Sr2La2As3 (space group R-3m) / r²SCAN+rVV10 / total magnetic moment per atom: 0.00 μB/atom
Sr2PdAu (space group Amm2) / r2SCAN / total magnetic moment per atom: 0.00 μB/atom
SrLaAlSiO6 (space group F-43m) / r2SCAN / total magnetic moment per atom: 0.00 μB/atom
CuGaBPO6 (space group Cc) / HSE06 / total magnetic moment per atom: 0.00 μB/atom
Sm2ReBC (space group Pnma) / r2SCAN (remark: 4f moments left out) / total magnetic moment per atom: 0.00 μB/atom
Ba3GeS4 (space group Pmn21) / HSE06 / total magnetic moment per atom: 0.00 μB/atom
TlOsO4 (space group I41/a) / r2SCAN / total magnetic moment per atom: 0.00 μB/atom
CuHg3 (space group P6_3/mcm) / r²SCAN+D3 / total magnetic moment per atom: 0.00 μB/atom
Tl2GeO3 (space group P6_3/m) / r2SCAN / total magnetic moment per atom: 0.00 μB/atom
ZnTaNbO6 (space group C2/m) / r²SCAN0 / total magnetic moment per atom: 0.00 μB/atom
Tl2OsO5 (space group P2_1/c) / r2SCAN / total magnetic moment per atom: 0.00 μB/atom
Ir5Si4 (space group P2/m) / r2SCAN / total magnetic moment per atom: 0.00 μB/atom
Ni3VW2O12 (space group P2/c) / r2SCAN (remark: the magnetic order is undecided) / total magnetic moment per atom: 0.06 μB/atom
CaAl3 (space group Cmcm) / r2SCAN / total magnetic moment per atom: 0.00 μB/atom
KNaCaLu4O8 (space group P2_1/m) / r2SCAN / total magnetic moment per atom: 0.00 μB/atom
MgMn2Cr2Te5 (space group P63/mmc) / r2SCAN (remark: the magnetic order is undecided) / total magnetic moment per atom: 0.00 μB/atom
ordered Hg0.75Zn0.25Se (space group I-42m) / HSEsol / total magnetic moment per atom: 0.00 μB/atom
Zn2Ge3O8 (space group Cc) / r2SCAN / total magnetic moment per atom: 0.00 μB/atom
Zr2Rh3Ir3Au4 (space group P-3m1) / r2SCAN / total magnetic moment per atom: 0.00 μB/atom
BaBi4Te4 (space group P-3m1) / r²SCAN+rVV10 / total magnetic moment per atom: 0.00 μB/atom
Zr4N5 (space group C2/m) / r2SCAN / total magnetic moment per atom: 0.00 μB/atom
RaSiC3 (space group P6/mmm) / r2SCAN / total magnetic moment per atom: 0.00 μB/atom
Bi2O3 (bismuth oxide) (space group P2_12_12) / r2SCAN / total magnetic moment per atom: 0.00 μB/atom
Ca15Ge8SiO32 (space group P1) / r2SCAN / total magnetic moment per atom: 0.00 μB/atom
Hf3Sn7O20 (space group Cmmm) / r2SCAN / total magnetic moment per atom: 0.00 μB/atom
VP2O6 (space group C2/c) / r²SCAN+U / total magnetic moment per atom: 0.00 μB/atom
Sc3AgSb2Te2 (space group R3m) / r2SCAN / total magnetic moment per atom: 0.00 μB/atom
Sc4Zr2Nb4GeC8 (space group R-3m) / r2SCAN / total magnetic moment per atom: 0.00 μB/atom
ZrGeO3 (space group C2/c) / r2SCAN / total magnetic moment per atom: 0.00 μB/atom
calcium carbide-III (space group C2/m) / r²SCANh / total magnetic moment per atom: 0.00 μB/atom
BaW6N9 (space group P-62m) / r2SCAN / total magnetic moment per atom: 0.00 μB/atom
Ca8Ge15MoO40 (space group Pm) / r²SCANh (remark: the magnetic order is undecided) / total magnetic moment per atom: 0.03 μB/atom